Computed values

- scheelite-type LuVO4 in I41/a, under 5 GPa: HSE06 lattice constant a 4.929 Å, c 10.91 Å, crystallographic density D_x 7.264 g/cm³, average nearest-neighbor distance 1.801 Å, d_min(V–first shell) 1.704 Å, longest V–neighbour distance in the first coordination sphere 1.704 Å [measured: LuVO4 (zircon-type, I41/amd): density 6.266 g/cm³ (single crystal, 296 K, X-ray density, single-crystal X-ray diffraction)]
- PbCdSTe in R3m: PET-MAD-S 1.6 (machine-learned potential) volume per atom 33.1 Å³ per atom
- InVO4 in Cmcm, shear strain of +2.25% between the [010] and [001] directions: evGW0@r2SCAN calculated band gap E_g 5.97 eV
- Mg2BeS3 in Cc: r2SCAN (remark: without LO-TO splitting) highest-frequency Γ mode without LO–TO splitting 504 cm-1
- BaMg4Ge3 in P4/mmm: vdW-DF-C09 E_f -0.49 eV atom⁻¹
- MgSeO4 in I-4: r2SCAN conduction-band effective mass 0.67 m0
- CdHgZn2Te4 in Cm: DD-RSH-CAM calculated smallest valence-to-conduction band gap at the same k-point 1.450 eV
- W3MoC4 in Cmm2: PET-MAD-S 1.6 (machine-learned potential) (remark: without LO-TO splitting) highest-frequency Γ mode without LO–TO splitting 629 cm-1
- Ti2TaNbCu8 in C2/m, -2% biaxial strain in the (010) plane: r2SCAN (remark: without LO-TO splitting) highest-frequency Γ mode without LO–TO splitting 307 cm-1
- MgYCu2 in Fm-3m: LDA E_f -0.20 eV atom⁻¹
- ZnS in P3m1: LDA calculated band gap E_g 1.95 eV [measured: ZnS (β, F-43m): band gap 3.54 eV (300 K)]
- CsAgPo in P4/nmm: HSE06 calculated band gap E_g 1.00 eV